First-principles data

| Compound | Case | Functional | Remark | Free-surface segregation energy from a substitutional site in bulk RuAl (negative if bound) (solute on the RuAl fracture surface) [eV] |
|---|---|---|---|---|
| phosphorus on Ru sites in the RuAl(110) / Si-terminated 3C-SiC(111) coincidence interface | solute coverage 1 atom per 1.64 nm², 13:20 coincidence cell, 16.1° rotation, SiC strained 0.8% and -1.3% | r²SCAN | not checked against measurements; an idealized interface, with no sites tried inside the SiC; the host has moments that may be an artifact | -2.12 |